First-principles data

According to RPBE on r2SCAN geometries, an interstitial Nb atom (Nb(i)) in orthorhombic ZrSi2 [Cmcm] (remark: not checked against measurements) has a solution energy (against bulk Nb) of 2.41 eV.